We ran HSE06@PBE on a 2D sheet of Ge4 S1 Se1 Te2 in Pm (2L) (remark: doubtful) and found that its ionization energy is 4.8 eV.